Computed values

formula; system; theory; remark; result
ZnO (space group P63mc) doped with 1.2×10²¹ cm⁻³ Re (2.78% of the Zn sublattice); periodic array of neutral dopants, at the undoped r2SCAN lattice, third-lowest competing form, site symmetry 3m; r²SCAN; not checked against measurements; "energy relative to the preferred form with site symmetry 1 0.33 eV; mean Re nearest-neighbour bond length 2.120 Å; shortest distance from Re to an atom in its first coordination shell 2.001 Å; longest Re nearest-neighbor bond length 2.160 Å; Re displacement from the substitutional site 0.34 Å; mag. moment/dopant 4.74 μ_B"
MgZnO2 (Pmc21) with 6.25% of the Mg sites occupied by Ta (1.3×10²¹ cm⁻³); ordered alloy, periodic array of neutral dopants, at the undoped r2SCAN lattice, second-lowest competing form, site symmetry m; r²SCAN; not checked against measurements; "energy relative to the preferred form with site symmetry 1 0.46 eV; mean Ta nearest-neighbour bond length 1.998 Å; shortest distance from Ta to an atom in its first coordination shell 1.881 Å; longest Ta nearest-neighbor bond length 2.133 Å; Ta displacement from the substitutional site 0.36 Å; mag. moment/dopant 1 μ_B"